Computed values

Task: estimate the HSE06 on r²SCAN geometries result for ZnSe (F-43m) with Cu on 6.25% of the Zn sites (1.4×10²¹ cm⁻³) (periodic array of neutral dopants, at the undoped r2SCAN lattice, no spin-orbit coupling) (remark: not checked against measurements; unreliable, as the coarse k-mesh may polarize the carriers falsely).
Answer: supercell magnetic moment per dopant atom 1 μ_B, Cu magnetic moment 0.22 μ_B and spin moment on the atoms adjacent to Cu 0.32 μ_B

Task: estimate the r²SCAN result for V-substituted 3C-SiC (F-43m) at a doping level of 1.5×10²¹ atoms/cm³ (3.12% of C lattice positions) (periodic array of neutral dopants, at the undoped r2SCAN lattice, site symmetry 3m, no spin-orbit coupling) (remark: not checked against measurements; its carriers are neither clearly free nor bound).
Answer: supercell magnetic moment per dopant atom 2.99 μ_B, V magnetic moment 1.62 μ_B and spin moment on the atoms adjacent to V 0.07 μ_B

Q: What does r²SCAN give for AlP (F-43m) with Si on 1.56% of the P sites (3.8×10²⁰ cm⁻³) (periodic array of neutral dopants, at the undoped r2SCAN lattice, site symmetry -43m, no spin-orbit coupling) (remark: not checked against measurements; another form is close in energy, and other methods may prefer it; its carriers are neither clearly free nor bound)?
A: The supercell magnetic moment per dopant atom is 0.97 μ_B, the Si magnetic moment is 0.12 μ_B and the spin moment on the atoms adjacent to Si is 0.06 μ_B.

Q: What does r²SCAN give for InGaZnO4:Pb (R3m, 11.1% substitution on the In site, [Pb] = 1.4×10²¹ cm⁻³) (crystal with Ga and Zn in separate layers, periodic array of neutral dopants, at the undoped r2SCAN lattice, no spin-orbit coupling) (remark: not checked against measurements; its carriers are neither clearly free nor bound)?
A: The supercell magnetic moment per dopant atom is 0.93 μ_B, the Pb magnetic moment is 0.27 μ_B and the spin moment on the atoms adjacent to Pb is 0.56 μ_B.

Task: estimate the r²SCAN result for InGaZnO4:Ce (R3m, 11.1% substitution on the In site, [Ce] = 1.4×10²¹ cm⁻³) (crystal with Ga and Zn in separate layers, periodic array of neutral dopants, at the undoped r2SCAN lattice, no spin-orbit coupling) (remark: not checked against measurements; dopant states pin the Fermi level, so the carrier count is an estimate).
Answer: supercell magnetic moment per dopant atom 0.75 μ_B, Ce magnetic moment 0.69 μ_B and spin moment on the atoms adjacent to Ce -0.04 μ_B

Task: estimate the HSE06 on r²SCAN geometries result for InGaZnO4:Mn (R3m, 11.1% substitution on the In site, [Mn] = 1.4×10²¹ cm⁻³) (crystal with Ga and Zn in separate layers, periodic array of neutral dopants, at the undoped r2SCAN lattice, no spin-orbit coupling) (remark: not checked against measurements).
Answer: supercell magnetic moment per dopant atom 4 μ_B, Mn magnetic moment 3.85 μ_B and spin moment on the atoms adjacent to Mn -0.02 μ_B

Q: What does LAK on r²SCAN geometries give for MgZnO2 (Pmc2₁) with 12.5% Mo substitution for Zn (2.6×10²¹ cm⁻³) (ordered alloy, periodic array of neutral dopants, at the undoped r2SCAN lattice, site symmetry m, no spin-orbit coupling) (remark: not checked against measurements; the host is distorted throughout the cell; another form is close in energy, and other methods may prefer it)?
A: The supercell magnetic moment per dopant atom is 2 μ_B, the Mo magnetic moment is 1.66 μ_B and the spin moment on the atoms adjacent to Mo is 0.11 μ_B.

Task: estimate the LAK on r²SCAN geometries result for bulk AlN (P63mc) in which sulfur occupies 2.78% of the nitrogen positions (impurity density 1.3×10²¹ cm⁻³) (periodic array of neutral dopants, at the undoped r2SCAN lattice, site symmetry m, no spin-orbit coupling) (remark: not checked against measurements).
Answer: supercell magnetic moment per dopant atom 1 μ_B, S magnetic moment 0.00 μ_B and spin moment on the atoms adjacent to S 0.12 μ_B

Task: estimate the r²SCAN result for cubic SrTiO3 (Pm-3m) with Mo at 12.5% of the Ti positions and a dopant density of 2.1 × 10²¹ /cm³ (periodic array of neutral dopants, at the undoped r2SCAN lattice, no spin-orbit coupling) (remark: not checked against measurements; its carriers are neither clearly free nor bound).
Answer: supercell magnetic moment per dopant atom 2 μ_B, Mo magnetic moment 1.22 μ_B and spin moment on the atoms adjacent to Mo 0.02 μ_B

Task: estimate the LAK on r²SCAN geometries result for heavily Nb-doped α-Ga2O3 (R-3c), [Nb] = 6.5×10²⁰ cm⁻³ (1.56% of Ga sites) (periodic array of neutral dopants, at the undoped r2SCAN lattice, no spin-orbit coupling) (remark: not checked against measurements; dopant states pin the Fermi level, so the carrier count is an estimate).
Answer: supercell magnetic moment per dopant atom 1.93 μ_B, Nb magnetic moment 1.48 μ_B and spin moment on the atoms adjacent to Nb 0.06 μ_B

Q: What does r²SCAN give for AlN:Si (P6₃mc) with [Si] = 6.7×10²⁰ cm⁻³ (1.39% of Al sites) (periodic array of neutral dopants, at the undoped r2SCAN lattice, site symmetry m, no spin-orbit coupling) (remark: not checked against measurements; another form is close in energy, and other methods may prefer it)?
A: The supercell magnetic moment per dopant atom is 1 μ_B, the Si magnetic moment is 0.10 μ_B and the spin moment on the atoms adjacent to Si is 0.14 μ_B.

Q: What does LAK on r²SCAN geometries give for substitutionally Ti-doped Zn2SnO4 (P4122) (12.5% of Zn sites, 3.1×10²¹ cm⁻³) (periodic array of neutral dopants, site beside 6 O, at the undoped r2SCAN lattice, no spin-orbit coupling) (remark: not checked against measurements; dopant states pin the Fermi level, so the carrier count is an estimate)?
A: The supercell magnetic moment per dopant atom is 1.11 μ_B, the Ti magnetic moment is 0.94 μ_B and the spin moment on the atoms adjacent to Ti is -0.02 μ_B.

Q: What does r²SCAN on r²SCAN+rVV10 geometries give for bromine-doped 2H-MoS2 (P63/mmc) at a doping level of 7.7×10²⁰ atoms/cm³ (2.08% S-site substitution) (bulk layered crystal, periodic array of neutral dopants, at the undoped r2SCAN+rVV10 lattice, site symmetry 3m, no spin-orbit coupling) (remark: not checked against measurements; another form is close in energy, and other methods may prefer it; its carriers are neither clearly free nor bound)?
A: The supercell magnetic moment per dopant atom is 0.87 μ_B, the Br magnetic moment is 0.04 μ_B and the spin moment on the atoms adjacent to Br is 0.67 μ_B.

Task: estimate the HSE06 on r²SCAN geometries result for 3C-SiC (F-43m) with V on 3.12% of the Si sites (1.5×10²¹ cm⁻³) (periodic array of neutral dopants, at the undoped r2SCAN lattice, site symmetry -42m, no spin-orbit coupling) (remark: not checked against measurements; another form is close in energy, and other methods may prefer it).
Answer: supercell magnetic moment per dopant atom 1 μ_B, V magnetic moment 1.00 μ_B and spin moment on the atoms adjacent to V -0.09 μ_B

Q: What does LAK on r²SCAN geometries give for BAs (F-43m) with O on 1.56% of the As sites (5.7×10²⁰ cm⁻³) (periodic array of neutral dopants, at the undoped r2SCAN lattice, site symmetry mm2, no spin-orbit coupling) (remark: not checked against measurements; another form is close in energy, and other methods may prefer it)?
A: The supercell magnetic moment per dopant atom is 1 μ_B, the O magnetic moment is 0.03 μ_B and the spin moment on the atoms adjacent to O is 0.41 μ_B.

Task: estimate the LAK on r²SCAN geometries result for Zn2SnO4 (P4122) with Ti on 3.12% of the Zn sites (7.7×10²⁰ cm⁻³) (periodic array of neutral dopants, site beside 6 O, at the undoped r2SCAN lattice, no spin-orbit coupling) (remark: not checked against measurements).
Answer: supercell magnetic moment per dopant atom 0.99 μ_B, Ti magnetic moment 0.87 μ_B and spin moment on the atoms adjacent to Ti -0.03 μ_B

Task: estimate the r²SCAN on r²SCAN+rVV10 geometries result for chlorine-doped 2H-MoS2 (P63/mmc) at a doping level of 7.7×10²⁰ atoms/cm³ (2.08% S-site substitution) (bulk layered crystal, periodic array of neutral dopants, at the undoped r2SCAN+rVV10 lattice, site symmetry m, no spin-orbit coupling) (remark: not checked against measurements; another form is close in energy, and other methods may prefer it).
Answer: supercell magnetic moment per dopant atom 1 μ_B, Cl magnetic moment 0.07 μ_B and spin moment on the atoms adjacent to Cl 0.84 μ_B

Task: estimate the r²SCAN result for substitutionally Ta-doped Zn2SnO4 (P4122) (6.25% of Zn sites, 1.5×10²¹ cm⁻³) (periodic array of neutral dopants, site beside 6 O, at the undoped r2SCAN lattice, site symmetry 1, no spin-orbit coupling) (remark: not checked against measurements; its carriers are neither clearly free nor bound).
Answer: supercell magnetic moment per dopant atom 0.74 μ_B, Ta magnetic moment 0.50 μ_B and spin moment on the atoms adjacent to Ta 0.04 μ_B

Task: estimate the HSE06 on r²SCAN+rVV10 geometries result for 2H-MoSe2:Sb (P63/mmc, 6.25% Se-site substitution, [Sb] = 2.0×10²¹ cm⁻³) (bulk layered crystal, periodic array of neutral dopants, at the undoped r2SCAN+rVV10 lattice, no spin-orbit coupling) (remark: not checked against measurements; unreliable, as the coarse k-mesh may polarize the carriers falsely).
Answer: supercell magnetic moment per dopant atom 0.85 μ_B, Sb magnetic moment 0.12 μ_B and spin moment on the atoms adjacent to Sb 0.34 μ_B

Task: estimate the LAK on r²SCAN geometries result for Mg-doped SiGe (F-43m, 3.7×10²⁰ cm⁻³, 1.56% of Ge sites substituted) (ordered alloy, periodic array of neutral dopants, at the undoped r2SCAN lattice, no spin-orbit coupling) (remark: not checked against measurements; its carriers are neither clearly free nor bound).
Answer: supercell magnetic moment per dopant atom 1.68 μ_B, Mg magnetic moment 0.05 μ_B and spin moment on the atoms adjacent to Mg 0.33 μ_B

Q: What does r²SCAN give for MgZnO2 (Pmc2₁) containing 6.6×10²⁰ cm⁻³ Nb dopants on Zn sites (Nb occupancy of 3.12% of the Zn sites) (ordered alloy, periodic array of neutral dopants, at the undoped r2SCAN lattice, no spin-orbit coupling) (remark: not checked against measurements)?
A: The supercell magnetic moment per dopant atom is 2.01 μ_B, the Nb magnetic moment is 1.48 μ_B and the spin moment on the atoms adjacent to Nb is 0.12 μ_B.

Q: What does LAK on r²SCAN geometries give for α-phase Ga2O3 (space group R-3c) with 3.12% of the Ga atoms replaced by Ta (1.3×10²¹ cm⁻³) (periodic array of neutral dopants, at the undoped r2SCAN lattice, site symmetry 1, no spin-orbit coupling) (remark: not checked against measurements; another form is close in energy, and other methods may prefer it)?
A: The supercell magnetic moment per dopant atom is 1.02 μ_B, the Ta magnetic moment is 0.73 μ_B and the spin moment on the atoms adjacent to Ta is 0.03 μ_B.